Calculated properties

* titanium tantalum carbide (Ti4Ta2C5) (C2/m): DFT-r2SCAN magnetization M 0.00 Bohr magnetons per atom
* Ti4CoIr intermetallic (P4/mmm): DFT-r2SCAN calculated density 8.25 g cm⁻³, energy relative to competing phases 35 meV atom⁻¹, cohesive energy per atom 5.61 eV atom⁻¹, N(EF) 0.56 per eV per atom
* magnesium aluminum antimonide (MgAlSb) (P3m1): r2SCAN+rVV10 calculated density 3.88 g cm⁻³, energy relative to competing phases 56 meV atom⁻¹, cohesive energy per atom 3.06 eV atom⁻¹, N(EF) 0.13 per eV per atom
* silver manganese aluminum telluride (AgMn2AlTe4) (I-42m), (112) facet: r2SCAN+rVV10 (remark: may be polar) surface energy σ 0.57 J m⁻²